DFT (PBEsol) gives ZrSnS4 (space group Imma) a CBM effective mass of 0.29 m0.

r2SCAN meta-GGA predicts that In2TeSe (space group R3m) has a CBM effective mass of 0.07 m0.

DFT (PBE) gives MgH2MoO5 (space group P-1) (remark: doubtful) a CBM effective mass of 3.63 m0.

r2SCAN+D3(BJ) predicts that a 2D sheet of Sn2S3Se (space group Cm) (1 ML) (remark: doubtful) has a CBM effective mass of 0.36 m0.

PBE+D3(BJ) gives a 2D sheet of BiSbTe3 (space group R3m) (1 ML) a CBM effective mass of 0.10 m0.

r2SCAN meta-GGA gives lithium potassium silver fluoride (Li2KAgF4) (space group I-4) a CBM effective mass of 0.67 m0.

DFT (PBEsol) predicts that a sheet of GaSe has a CBM effective mass of 0.15 m0.

DFT (PBE) gives Si3Ge3N8 (space group C2) a CBM effective mass of 0.34 m0.

rev-vdW-DF2 predicts that a 2D sheet of BN (space group P-6m2) (4-layer slab) (remark: doubtful) has a CBM effective mass of 0.53 m0.

DFT (PBEsol) gives a 2D sheet of Mo3WSe6Te2 a CBM effective mass of 0.62 m0.

DFT (PBEsol) predicts that Cs4NaLi3Si2O8 (space group P1) has a CBM effective mass of 0.43 m0.

DFT (PBE) predicts that lutetium gallium aluminum oxide (LuGaAl6O12) (space group R3) has a CBM effective mass of 0.38 m0.

PBE+D3(BJ) gives a 2D sheet of rhombohedral InSe (3-layer slab) a CBM effective mass of 0.14 m0.

revPBE predicts that sodium bismuth zirconium oxide (NaBiZr2O6) (space group C2/m) has a CBM effective mass of 1.62 m0.

DFT (PBEsol) gives La2LuScO6 (space group P3m1) a CBM effective mass of 1.27 m0.

r2SCAN+D3(BJ) predicts that InGaSeTe (space group R3m) has a CBM effective mass of 0.12 m0.

DFT (PBEsol) gives zinc cadmium oxide (Zn3CdO4) (space group P-43m) (remark: doubtful: the gap is so narrow that the bands may be inverted) a CBM effective mass of 0.05 m0.

DFT-LDA predicts that magnesium cadmium oxide (Mg3CdO4) (space group P-43m) has a CBM effective mass of 0.26 m0.

WC predicts that Li3Ga2AlS3O3 (space group P1) has a CBM effective mass of 0.80 m0.

mBJ gives Lu4Ag2LiCuS8 (space group Cm) (remark: doubtful) a CBM effective mass of 1.02 m0.

DFT (PBEsol) gives Tl2Ga2Te3Se (space group Fmm2) (remark: doubtful: the gap is so narrow that the bands may be inverted) a CBM effective mass of 0.48 m0.

revPBE gives Rb3Ag2AuC6N6 (space group P-1) a CBM effective mass of 1.02 m0.

PBEsol+D3(BJ) predicts that LuTlAsCl (space group R3m) has a CBM effective mass of 0.69 m0.

r2SCAN+D3(BJ) gives Ga2TeSe (space group P63mc) (remark: doubtful) a CBM effective mass of 0.14 m0.

DFT (PBE) gives tungsten molybdenum oxide (WMoO6) (space group Pm) (remark: doubtful) a CBM effective mass of 0.75 m0.

DFT (PBE) predicts that Mg2SnGeN4 (space group Pc) has a CBM effective mass of 0.20 m0.

DFT-LDA predicts that MoSeTe (space group P63mc) has a CBM effective mass of 0.51 m0.

vdW-DF2 predicts that indium gallium aluminum phosphide (InGa2Al2P5) (space group R3m) has a CBM effective mass of 0.14 m0.

r2SCAN meta-GGA gives ScAlGa6O12 (space group P1) a CBM effective mass of 0.32 m0.

DFT-LDA predicts that Ca4PSbO (space group I4mm) has a CBM effective mass of 0.21 m0.

PBE+D3(BJ) predicts that a sheet of ZrSSe (space group P3m1) (3 layers) has a CBM effective mass of 0.43 m0.

DFT (PBE) gives barium tantalum niobium oxide (Ba3TaNbO8) (space group R3m) a CBM effective mass of 0.43 m0.